Computed values

r2SCAN+rVV10 predicts that the reaction Si-N + H2O → Si-OH + H-N of one molecule with one Si-N bond in non-crystalline SiCN hydrogenated to 39 at.% H (cell formula Si$_{36}$N$_{22}$C$_{28}$H$_{54}$) (at one 1.77 Å bond picked as typical, with the attacked Si bonded to 1 N and 3 C, and the leaving N to 3 Si at angles of 113° and 119° to the bond, at the transition state) (remark: the glass is a bond-switching model) has a Bader atomic charge Q of the attacked silicon centre of 2.79 e, a Bader charge on the leaving N atom of -2.16 e, a net Bader charge on the reacting molecule's O of -1.36 e and a q$_{Bader}$(transferred H) of 0.57 e.
r2SCAN+rVV10 predicts that the reaction Si-CH3 + HF → Si-F + CH4 of one molecule with one Si-CH3 bond in p-OSG (SiCOH) with 2 CH3 per 3 Si (cell composition Si$_{27}$C$_{18}$O$_{45}$H$_{54}$) (at one 1.84 Å bond picked for a low transition state, with the attacked Si bonded to O at 1.62, O at 1.62, O at 1.63 and C at 1.84 Å, and the leaving C to H at 1.09, H at 1.10, H at 1.10 and Si at 1.84 Å at angles of 110°, 111° and 111° to the bond, with the molecule beside it, before it reacts) (remark: the glass is a bond-switching model) has a Bader atomic charge Q of the attacked silicon centre of 3.15 e, a Bader charge on the leaving C atom of -0.81 e, a net Bader charge on the reacting molecule's F of -0.81 e and a q$_{Bader}$(transferred H) of 0.76 e.
r2SCAN+rVV10 gives the reaction Si-C + H2 → Si-H + H-C of one molecule with one Si-C bond in hydrogenated amorphous SiC with 42 atomic percent hydrogen (simulated as Si$_{40}$C$_{44}$H$_{60}$) (at one 1.88 Å bond picked as typical, with the attacked Si bonded to 1 H and 3 C, and the leaving C to 2 H and 2 Si at angles of 108°, 111° and 112° to the bond, at the transition state) (remark: the glass is a bond-switching model; other bonds change too) a Bader atomic charge Q of the attacked silicon centre of 2.68 e, a Bader charge on the leaving C atom of -1.12 e, a net Bader charge on the reacting molecule's attacking H of -0.56 e and a q$_{Bader}$(transferred H) of 0.10 e.